bcc Ag by MACE-MPA-0 (machine-learned potential) -> energy relative to the fcc structure 24.09 meV/atom